Computed values

aniline adsorbed on bare θ-TaN(0001), ending in Ta, molecular adsorbate, areal density 1.12 nm⁻² by r²SCAN+rVV10 (remark: the surface is metastable, as it has a lower form) => shortest interfacial C-Ta bond, adsorbate C to substrate Ta 2.11 Å, shortest interfacial H-Ta bond, adsorbate H to substrate Ta 2.28 Å, shortest interfacial N-Ta bond, adsorbate N to substrate Ta 2.27 Å, largest Δd(C-C) on adsorption 0.142 Å, largest change in C-N bond length on adsorption 0.069 Å, largest change in C-H bond length on adsorption 0.038 Å